Calculated properties

DFT-r2SCAN gives cubic Na-Mg-Pt-Sn compound NaMgPtSn (F-43m) a net spin moment of 0.0 μB/atom.
r²SCAN+rVV10 predicts that tetragonal thallium copper sulfide TlCuS (P4/nmm) has a net spin moment of 0.0 μB/atom.
r²SCAN+rVV10 predicts that cubic potassium lithium thallium chloride K2LiTlCl6 (Fm-3m) has a net spin moment of 0.0 μB/atom.
r²SCAN+rVV10 predicts that cubic rubidium lithium thallium chloride Rb2LiTlCl6 (Fm-3m) has a net spin moment of 0.0 μB/atom.
DFT-r2SCAN predicts that monoclinic silver tantalum oxide AgTa3O8 (C2/c) has a net spin moment of 0.0 μB/atom.
DFT-r2SCAN predicts that BaTiF6 (R-3m) has a net spin moment of 0.0 μB/atom.
DFT-r2SCAN gives orthorhombic LiTiO(PO4) (Pnnm) a net spin moment of 0.0 μB/atom.
DFT-r2SCAN predicts that Ti2SnC MAX phase has a net spin moment of 0.0 μB/atom.
DFT-r2SCAN gives orthorhombic barium bromide BaBr2 (Pbca) a net spin moment of 0.0 μB/atom.
r²SCAN+rVV10 gives rhombohedral BaCd2TeO6 (R3) a net spin moment of 0.0 μB/atom.
DFT-r2SCAN predicts that AlB2-type VB2 has a net spin moment of 0.0 μB/atom.
r²SCAN+rVV10 predicts that TlF (P4/nmm) has a net spin moment of 0.0 μB/atom.
DFT-r2SCAN predicts that AcAgO2 (R-3m) has a net spin moment of 0.0 μB/atom.
r²SCAN+rVV10 predicts that rhombohedral molybdenum oxide MoO3 (R3c) has a net spin moment of 0.0 μB/atom.
DFT-r2SCAN gives orthorhombic radium scandium oxide Ra2Sc2O5 (Pbam) a net spin moment of 0.0 μB/atom.
DFT-r2SCAN predicts that AuCu3-type YPd3 has a net spin moment of 0.0 μB/atom.
r²SCAN+U gives PbMnO3 (Pm-3m) a net spin moment of 0.6 μB/atom.
DFT-r2SCAN predicts that Li4SiTeS3 (Pnma) has a net spin moment of 0.0 μB/atom.
DFT-r2SCAN predicts that tetragonal rubidium sodium silver hydride Rb2NaAgH4 (I-4) has a net spin moment of 0.0 μB/atom.
r²SCAN+rVV10 predicts that rhombohedral Tl2BaXeSe2 (R-3m) has a net spin moment of 0.0 μB/atom.
DFT-PBE gives CsIr2P2 (I4/mmm) a net spin moment of 0.0 μB/atom.
r²SCAN+rVV10 gives orthorhombic actinium zinc phosphide AcZn3P3 (Pnma) a net spin moment of 0.0 μB/atom.
r²SCAN+rVV10 predicts that tetragonal La-Sn compound La4Sn (I4/m) has a net spin moment of 0.0 μB/atom.
DFT-r2SCAN predicts that orthorhombic Mg-Pt-Cu compound MgPtCu (Pnma) has a net spin moment of 0.0 μB/atom.
DFT-r2SCAN gives BaLa2CdO5 (I4/mcm) a net spin moment of 0.0 μB/atom.
r²SCAN+rVV10 gives calcite CaCO3 (R-3c) a net spin moment of 0.0 μB/atom.
DFT-r2SCAN predicts that orthorhombic In3I2Br (Cmcm) has a net spin moment of 0.0 μB/atom.
DFT-r2SCAN gives LuHfCo2 (Fm-3m) a net spin moment of 0.3 μB/atom.
r²SCAN+rVV10 gives NaCl-type ScBi a net spin moment of 0.0 μB/atom.
DFT-r2SCAN predicts that hexagonal lanthanum nickel boride LaNi4B (P6/mmm) has a net spin moment of 0.0 μB/atom.
r²SCAN+rVV10 gives Al2GeSiSe6 (P1) a net spin moment of 0.0 μB/atom.
DFT-r2SCAN predicts that tetragonal Ta9O21(AsO4) (I-4) has a net spin moment of 0.0 μB/atom.